Simulation summary

Ru$_{2}$PtNiSi$_{4}$ (Amm2, no. 38) by OFR2 (remark: doubtful: it includes the strain energy of another functional's geometry) → enthalpy of formation -0.46 eV/atom